Simulation summary

Compound & Space group & Method & Formation energy from the elements [eV/atom] \\
\hline
Ca$_{3}$PbS$_{4}$ & Cmmm & BEEF-vdW & -1.9 \\